First-principles data

r2SCAN predicts that the nitrogen 1s core state in AlTa$_{3}$N$_{4}$ (space group Pm$\bar{3}$m) (reference: TiN, in space group 225) has a Fermi-level-referenced binding energy (BE) of 398.47 eV, a chemical shift of the core level of 1.30 eV, an initial-state core-level shift of 1.27 eV and a screening contribution to ΔE$_{B}$ of 0.04 eV.

r2SCAN predicts that strontium pyrovanadate (space group P$\bar{1}$) (at 600 K) has a phononic part of the thermal conductivity of 1.2 W/mK, a lattice contribution to thermal conductivity in the isotopically pure limit of 1.2 W/mK, a κ$_{lat}$ (grain size 100 nm) of 1.1 W/mK, a lattice contribution to the thermal diffusivity of 0.45 mm²/s, a volumetric specific heat at constant volume of 2.64 MJ/(m³ K) and a heat-capacity-weighted anharmonic phonon linewidth as a percentage of frequency of 7.9.

r2SCAN predicts that MgAs$_{2}$O$_{6}$ (space group P6$_{3}$/mcm) has a vib. free energy (50 K) of 84 meV per atom, a vib. free energy (100 K) of 83 meV per atom, a vib. free energy (200 K) of 77 meV per atom, a vib. free energy (298 K) of 66 meV per atom, a vib. free energy (600 K) of -1 meV per atom and a vib. free energy (1000 K) of -144 meV per atom.

HSE06 with spin–orbit coupling predicts that holes in costibite CoSbS (space group Pmn21) has a Seebeck coefficient at 600 K and a carrier concentration of 1e+18 cm⁻³ of 514 uV/K, a Seebeck coefficient at 600 K and a carrier concentration of 1e+19 cm⁻³ of 361 uV/K, a Seebeck coefficient at 600 K and a carrier concentration of 1e+20 cm⁻³ of 179 uV/K and a Seebeck coefficient at 600 K and a carrier concentration of 1e+21 cm⁻³ of 51 uV/K.